the Rh(acac)(CO)$_{2}$/O$_{3}$/H$_{2}$ thermal ALD process for Rh on Rh(100) (doses: 10 Pa for 2 s then 100 Pa for 10 s then 100 Pa for 10 s, with 5 s purges, acac: acetylacetonate) was studied in a mean-field microkinetic model on r²SCAN+rVV10//rev-vdW-DF2 (worse than guessing on published processes) (remark: this model missed its lab check; the model has no sink for the precursor's carbon, so any that stays limits growth; saturation is unsure, as dense layers rebuild the surface; self-limited growth), where its net Rh growth per cycle (100 °C) equals 2.0 atoms/nm², its net Rh growth per cycle (200 °C) equals 3.3 atoms/nm², its net Rh growth per cycle (300 °C) equals 4.0 atoms/nm² and its net Rh growth per cycle (400 °C) equals 4.0 atoms/nm².